Simulation summary

Q: What does PBEsol on HSE06 geometries give for a vacancy on the N sublattice in AlN (charge +2, spin 1/2, about C3v symmetry, nucleus: Al with 4 N at 1.86 to 1.93 Å, 5.1 Å from the atom with the most spin, mean of 3 alike)?
A: The ²⁷Al nuclear quadrupole coupling constant (NQCC) is 6.40 MHz and the net unpaired spin inside the atomic Voronoi polyhedron is 0.002 electrons.

Task: estimate the DFT-HSE06 result for a substitutional Zr impurity at the Al site in corundum (Al2O3) (charge 0, spin 1/2, about C1 symmetry, nucleus: Al with 6 O at 1.84 to 1.97 Å, 3.57 Å from the atom with the most spin) (remark: the sign means little, as η is near 1).
Answer: ²⁷Al nuclear quadrupole coupling constant (NQCC) 2.55 MHz and EFG asymmetry parameter η 0.94